Computed values

When Ga on As's site near the interface of Al2O3 on In0.5Ga0.5As(110) (5.1 Å into the In0.5Ga0.5As from interface 1, the upper (110) face of In0.5Ga0.5As against Al2O3, at a site bonded to 2 Ga + 2 In) is calculated with r2SCAN (remark: one site in one model; one charge is only metastable; the same calculation in HSE06 missed its lab check), the Fermi level position above the In$_{0.5}$Ga$_{0.5}$As VBM where the stable charge state changes between +2 and +1 is -0.43 eV, the Fermi level position above the In$_{0.5}$Ga$_{0.5}$As VBM where the stable charge state changes between +1 and 0 is -0.17 eV and the Fermi level position above the In$_{0.5}$Ga$_{0.5}$As VBM where the stable charge state changes between -1 and -2 is 0.40 eV.
We ran HISS on a vacant As site close to the coherent, pseudomorphic In$_{0.5}$Ga$_{0.5}$As/InP(001) interface (0.8 Å into In$_{0.5}$Ga$_{0.5}$As from interface 1, local environment 1 Ga + 3 In) (remark: one site in one model; one charge is only metastable; the same calculation in HSE06 missed its lab check) and found that its Fermi level position above the In$_{0.5}$Ga$_{0.5}$As VBM where the stable charge state changes between +3 and +1 is -0.07 eV, its Fermi level position above the In$_{0.5}$Ga$_{0.5}$As VBM where the stable charge state changes between +2 and +1 is -0.27 eV, its Fermi level position above the In$_{0.5}$Ga$_{0.5}$As VBM where the stable charge state changes between +1 and 0 is 0.86 eV, its Fermi level position above the In$_{0.5}$Ga$_{0.5}$As VBM where the stable charge state changes between +1 and -1 is 0.86 eV and its Fermi level position above the In$_{0.5}$Ga$_{0.5}$As VBM where the stable charge state changes between 0 and -1 is 0.86 eV.